Au3 Cu5 In1 (Imm2) by LDA (remark: doubtful: it includes the strain energy of another functional's geometry) => mixing energy relative to Cu₈In and Au₈In in the I4/mmm structure -13.75 meV atom⁻¹